First-principles data

Compound & Space group & System & Theory & Remark & Result \\
\hline
HfPd2In & P4/mmm & [100] axis strained uniaxially by +0.75% & PET-OMat-S (machine-learned potential) & - & lowest optical phonon frequency at Γ (imaginary shown as negative) 78.99 1/cm \\
MgCoAgIn & P-42m & same cell size and shape as MgIrAgIn & DFT (PBEsol) & doubtful & magnetization M 0.0 μ_B/atom \\
2H-VS2 & P63/mmc & - & rev-vdW-DF2 & - & average volume per atom 17 A^3/atom \\
Al4SeS3 & Cm & - & r2SCAN0 & - & theoretical minimum direct band gap 2.876 eV \\
MoNi7 & Fm-3m & -1.5% biaxial strain in the (001) plane & DFT (r2SCAN) & - & average volume per atom 11 A^3/atom \\
AuCu & Pm-3m & -1.2% biaxial strain in the (001) plane & r2SCAN+D3(BJ) & - & DOS within ~0.2 eV of EF 0.292 states/eV per atom; mean Fermi speed 11.13 10⁵ m/s \\
KBr3 & R-3m & - & WC & - & second-order elastic constant C11 11.24 GPa; second-order elastic constant C12 12.07 GPa; second-order elastic constant C13 12.65 GPa; second-order elastic constant C33 27.40 GPa; second-order elastic constant C44 -0.01 GPa \\
Eu2PBr & R-3m & ε = +2% along [11-20], all other strain components zero & DFT (PBEsol) & - & ⟨dNN⟩ 2.926 angstrom; shortest Br nearest-neighbour distance 3.116 angstrom; longest center-to-vertex distance in the Br coordination polyhedron 3.153 angstrom \\